DFT results

* amorphous In-Ga oxide (In:Ga = 1:5), O atom (bonded to 1 In and 2 Ga; to 1 In and 3 Ga without the defect; 2.95 Å from the defect) at interstitial H (charge -1; as a hydroxyl; nearest metals Ga at 2.2 Å, Ga at 2.3 Å, In at 2.7 Å, Ga at 3.3 Å and Ga at 3.6 Å): r2SCAN meta-GGA (remark: such values missed their lab check; a learned potential made the glass; the structure isn't a minimum in HSE06; it may ionize in a larger cell; metals trap two of the electrons, and in HSE06 such forms are almost never as stable as charge +1) ¹⁷O quadrupolar coupling constant C_Q 5.24 MHz, electric-field-gradient (EFG) asymmetry η 0.46
* amorphous indium gallium zinc oxide with an atomic ratio of In:Ga:Zn = 10:1:1, O atom (bonded to 2 In and 1 Zn; 3.07 Å from the defect) at interstitial H (charge -1; as H on metal; nearest metals In at 1.9 Å, In at 2.2 Å, Ga at 2.9 Å, Zn at 2.9 Å and In at 3.1 Å): r2SCAN meta-GGA (remark: such values missed their lab check; a learned potential made the glass; usually not the lowest form at this charge) ¹⁷O quadrupolar coupling constant C_Q 4.31 MHz, electric-field-gradient (EFG) asymmetry η 0.44